First-principles data

When tetragonal MgGeO2 in P4mm is calculated with revTPSS (remark: doubtful: it includes the strain energy of another functional's geometry), the formation energy per atom is -1.7 eV per atom.
We ran r2SCAN meta-GGA on cubic TiSiO4 (titanium orthosilicate) in F-43m (initial space group F-43m) (remark: doubtful: it includes the strain energy of another functional's geometry) and found that its formation energy per atom is -3.0 eV per atom.
When monoclinic TaTi2NiSi4 in Pm is calculated with PET-OMat-S (machine-learned potential), the formation energy per atom is -0.5 eV per atom.
When rhombohedral MnCdSn2O6 in R3 is calculated with DFT (PBE), the formation energy per atom is -1.5 eV per atom.
When trigonal Mg6S4SeTe in P3m1 is calculated with DFT (PBEsol), the formation energy per atom is -1.3 eV per atom.
When hexagonal ScI3O9 in P63 is calculated with WC (remark: doubtful: it includes the strain energy of another functional's geometry), the formation energy per atom is -0.9 eV per atom.
When In2B2N3P in P3m1 is calculated with PBE+D3(BJ), the formation energy per atom is 0.3 eV per atom.
We ran r2SCAN meta-GGA on hexagonal potassium bismuthide in P63/mmc and found that its formation energy per atom is -0.4 eV per atom. Experimentally, it has a formation enthalpy of -54.1 kcal/mol (Na3Bi type, 298 K).
We ran DFT (PBEsol) on Al3V3As8 in P-6 and found that its formation energy per atom is 0.1 eV per atom.
We ran SevenNet-l3i5 (machine-learned potential) on a 2D sheet of GaSbTe3 and found that its formation energy per atom is -0.2 eV per atom.
We ran DFT (PBEsol) on HfFe6Ge6-type LuMn6Sn6 (ferromagnetic) (remark: doubtful: it includes the strain energy of another functional's geometry) and found that its formation energy per atom is -0.1 eV per atom.
We ran PBE+U on cubic LiMn3Co4O12 in Im-3 and found that its formation energy per atom is -1.5 eV per atom.
When hexagonal Ba2Hf2P3Cl3 in P-6m2 is calculated with DFT (PBE), the formation energy per atom is -1.4 eV per atom.
When trigonal LiSbS2 in P-3m1 is calculated with PW91 (remark: doubtful: it includes the strain energy of another functional's geometry), the formation energy per atom is -0.6 eV per atom.
We ran DFT-LDA on Ba2Ge2S3Se3 in C2/m (remark: doubtful: it includes the strain energy of another functional's geometry) and found that its formation energy per atom is -0.9 eV per atom.
When Pt2Pd2GeSi in Pmmm is calculated with SCAN, the formation energy per atom is -0.7 eV per atom.
We ran PBE+D3 on rhombohedral ordered Sn1.5Ge1.5As4 in R3 and found that its formation energy per atom is 0.1 eV per atom.
We ran r2SCAN meta-GGA on tetragonal ordered AlP0.5Sb0.5 in P-4m2 (remark: doubtful: it includes the strain energy of another functional's geometry) and found that its formation energy per atom is -0.4 eV per atom.
We ran SevenNet-0 (machine-learned potential) on cubic NiCoSi in F-43m and found that its formation energy per atom is -0.1 eV per atom.
We ran PET-OMat-S+D3(BJ) (machine-learned potential) on trigonal ordered In0.75Ga0.25Se0.5S0.5 in P3m1 and found that its formation energy per atom is -0.6 eV per atom.
We ran DFT-LDA on monoclinic ordered Ga0.75Al0.25P in Cm and found that its formation energy per atom is -0.5 eV per atom.
We ran DFT (PBE) on tetragonal LiHgSnSb2 in P-4m2 and found that its formation energy per atom is -0.1 eV per atom.
We ran DFT-LDA on trigonal ordered Zr0.5Ti0.5S2 in P-3m1 and found that its formation energy per atom is -1.5 eV per atom.
When CoAgAlAs in Pm is calculated with DFT (PBEsol) (remark: doubtful: it includes the strain energy of another functional's geometry), the formation energy per atom is -0.1 eV per atom.
When monoclinic HfNb5N6 in C2/m is calculated with RPBE (remark: doubtful: it includes the strain energy of another functional's geometry), the formation energy per atom is -1.2 eV per atom.
When cubic NaLaZr2O6 in Fm-3m is calculated with r2SCAN meta-GGA (remark: doubtful: it includes the strain energy of another functional's geometry), the formation energy per atom is -3.4 eV per atom.
We ran DFT (PBE) on rhombohedral ordered Mg0.2Zn0.8Se in R3m (remark: doubtful: it includes the strain energy of another functional's geometry) and found that its formation energy per atom is -0.8 eV per atom.
We ran DFT (PBE) on trigonal Ge5Si7 in P3m1 and found that its formation energy per atom is 0.0 eV per atom.
When monoclinic TiNb2TaC4 in P2/m is calculated with PET-MAD-S 1.6 (machine-learned potential), the formation energy per atom is -0.8 eV per atom.
When trigonal InGa2P3 in P3m1 is calculated with PET-MAD-S 1.6+D3(BJ) (machine-learned potential), the formation energy per atom is -0.4 eV per atom.
When orthorhombic Pd2InP in Pmn21 is calculated with DFT (PBEsol), the formation energy per atom is -0.5 eV per atom.
When monoclinic Au3Zn3SnGe in Pm is calculated with DFT (PBE) (remark: doubtful: it includes the strain energy of another functional's geometry), the formation energy per atom is -0.1 eV per atom.